Calculated properties

compound & space group & system & theory & result \\
\hline
O2Ti5 & C2/c, No. 15 & (001) surface, t_film = 13.4 Å & r²SCAN & electron work function 3.02 eV \\
SrBiNO5 & P1 & As substituting for Bi, 1 in 4 & r²SCAN & energy of substitution 0.44 eV \\
Ca5Ge3H & Fmmm, No. 69 & Si_Ge defect (9-fold site), 1 out of 12 & HISS & N(E) within ~0.4 eV of E_F 0.405 states/eV per atom \\
Hf3S2Se4Te2Ti & Cm, No. 8 & - & r²SCAN+D3(BJ) & heat of formation -1.41 eV per atom \\